Calculated properties

Within r2SCAN+rVV10, tetragonal Ta-Ni compound TaNi (P4/nmm) is found to have a formation energy of -0.24 eV/atom. Within LDA, ScPdCu (I4mm) (remark: doubtful: it includes the strain energy of another functional's geometry) is found to have a formation energy of -0.57 eV/atom. Within PBEsol, tetragonal CaRuN (calcium ruthenium nitride) (P4_2/mmc) is found to have a formation energy of -0.48 eV/atom. Within LDA, SnGe3 (Cm) is found to have a formation energy of 0.04 eV/atom. Within RPA@r2SCAN, Rh3Zn2Sb (P-3m1) is found to have a formation energy of -0.51 eV/atom. tetragonal Sr-La-Ru-Sn compound SrLaRu2Sn2 (P4mm) was studied in LDA, where its formation energy equals -0.44 eV/atom. Within SCAN, triclinic HfTi3Se8 (hafnium titanium selenide) (P1) (remark: doubtful: it includes the strain energy of another functional's geometry) is found to have a formation energy of -1.12 eV/atom. AuCu4InSn2 (Pmm2) was studied in r2SCAN, where its formation energy equals 0.06 eV/atom. triclinic Zn3As2O8 (P-1) was studied in r2SCAN+rVV10 (remark: doubtful: it includes the strain energy of another functional's geometry), where its formation energy equals -1.56 eV/atom. trigonal Ba3As2 (barium arsenide) (P-3m1) was studied in PBEsol, where its formation energy equals -1.08 eV/atom. Within PBEsol+D3(BJ), Sr3ZnMg3Si2 (P-62m) is found to have a formation energy of -0.32 eV/atom. Within r2SCAN+D3(BJ), trigonal HfSnSe2Te2 (P-3m1) is found to have a formation energy of -0.71 eV/atom.